Computed values

low-density amorphous InGaZnO$_4$ (5.53 g/cm³), O atom (bonded to 2 Ga and 1 Zn; to 1 In, 1 Ga and 1 Zn without the defect; 2.17 Å from the defect) at an O vacancy (charge +2; the missing O was bonded to 1 Ga and 2 Zn; nearest metals Zn at 2.2 Å, Ga at 2.3 Å, Zn at 2.5 Å, Zn at 3.1 Å and Ga at 3.7 Å) | HSE06 on r²SCAN geometries (remark: such values missed their lab check; a learned potential made the glass) | ¹⁷O quadrupole coupling constant (C_Q): 6.38 MHz